Simulation summary

Crystal	System	Functional	Remark	b(⁹¹Zr) (axial hf coupling, A∥ = a + 2b) [MHz]
monoclinic ZrO2	complex formed by a substitutional yttrium impurity at the zirconium site and a substitutional nitrogen impurity at the oxygen site, charge -1, spin 1/2, on the O site with 4 Zr at a mean 2.21 Å, about C1 symmetry, nucleus: Zr with 6 O at 2.07 to 2.25 Å and 1 N at 2.25 Å, 2.25 Å from the atom with the most spin	DD-PBE0 on HSE06 geometries	this charge is never the stable one; the isotropic part lacks core polarization	0.71